At the DFT (r2SCAN) level, ZrNb2Rh5 (Pbam) shows a wavelength of the dip in R(λ) of 550 nm and a dip reflectance of 56 %.
At the DFT (r2SCAN) level, Sr₂PdPt₄As₃ (P4̄m2, No. 115) shows a wavelength of the dip in R(λ) of 670 nm and a dip reflectance of 44 %.
According to DFT (r2SCAN), Sc₅AgGa₂ (I4/mcm, No. 140) has a wavelength of the dip in R(λ) of 430 nm and a dip reflectance of 35 %.
According to DFT (r2SCAN), ScGe (Immm, No. 71) has a wavelength of the dip in R(λ) of 400 nm and a dip reflectance of 42 %.
According to DFT (r2SCAN), Ca₃Ni₂Si₇ (Cmmm, No. 65) has a wavelength of the dip in R(λ) of 500 nm and a dip reflectance of 47 %.
At the DFT (r2SCAN) level, BaCu6P2 (P4/mmm) shows a wavelength of the dip in R(λ) of 430 nm and a dip reflectance of 35 %.
According to DFT (r2SCAN), MgHf₂Cu₆ (P6/mmm, No. 191) has a wavelength of the dip in R(λ) of 410 nm and a dip reflectance of 47 %.
At the DFT (r2SCAN) level, ScCoCuSi₂ (I4̄m2, No. 119) shows a wavelength of the dip in R(λ) of 520 nm and a dip reflectance of 43 %.
According to r2SCAN+rVV10, K₉O₂Br₃F (P3̄m1, No. 164) has a wavelength of the dip in R(λ) of 660 nm and a dip reflectance of 0.0 %.
At the DFT (r2SCAN) level, Ca₃Ni₂Cu₂As₄ (P3̄m1, No. 164) shows a wavelength of the dip in R(λ) of 570 nm and a dip reflectance of 28 %.
According to DFT (r2SCAN), Sc₄MgPd₂Zn (R3̄m, No. 166) has a wavelength of the dip in R(λ) of 560 nm and a dip reflectance of 32 %.
At the r2SCAN+U+rVV10 level, CuNiF₂ (R3̄m, No. 166) shows a wavelength of the dip in R(λ) of 490 nm and a dip reflectance of 29 %.
At the r2SCAN+rVV10 level, NiTe (R-3m) shows a wavelength of the dip in R(λ) of 690 nm and a dip reflectance of 65 %.
At the DFT (r2SCAN) level, Sr₃Cu₂Au₄ (C2/m, No. 12) shows a wavelength of the dip in R(λ) of 700 nm and a dip reflectance of 44 %.
According to DFT (r2SCAN), ScMgPtZn (F4̄3m, No. 216) has a wavelength of the dip in R(λ) of 420 nm and a dip reflectance of 34 %.
At the DFT (r2SCAN) level, BaPdGaSn (R3m, No. 160) shows a wavelength of the dip in R(λ) of 510 nm and a dip reflectance of 35 %.